Calculated properties

With evGW0@PBEsol, we obtain for a nanosheet of ordered W$_{0.5}$Mo$_{0.5}$SeTe (Cm) (1 layer thick) a computed smallest direct gap of 1.999 eV.
With HSE06, we obtain for a (110) slab of TiS (I4$_1$md) (11.3 Å thick film) a computed smallest direct gap of 0.647 eV.
With SCAN+rVV10, we obtain for MgPb$_2$SSe$_2$ (P3m1) a computed smallest direct gap of 0.977 eV.
Calculations on Na$_3$Tl$_2$Br$_5$ (C2/m) with r2SCAN+SOC yield a computed smallest direct gap of 3.602 eV.
Calculations on the orthorhombic PbN3Br (010) surface (Pnma) (8.4 Å film) with HSE06 yield a computed smallest direct gap of 3.939 eV.
Calculations on a (001) slab of CdAs$_2$ (P4$_1$2$_1$2) (15.4 Å thick film) with LDA yield a computed smallest direct gap of 1.097 eV.
Calculations on a sheet of CaHI (P4/nmm) (2 layers) with TASK yield a computed smallest direct gap of 5.189 eV.
With HSE06, we obtain for a (11-20) slab of ordered CdS$_{0.5}$Te$_{0.5}$ (R3m) (6.5 Å thick film) a computed smallest direct gap of 2.357 eV.